(100) Au2Bi2Ge surface [P-1, triclinic], 7.9 Å thick film; DFT-HSE06; electron work function 4.1 eV
(010) Al6Fe5Ni surface [Cmmm, orthorhombic], 6.0 Å thick film; MS-PBEl; electron work function 4.7 eV